PET-OMat-S (machine-learned potential) run on PdRhCo3 (Cmmm) finished: transverse speed of sound in a polycrystal = 2.976 km/s, elastic Debye temperature = 425.3 K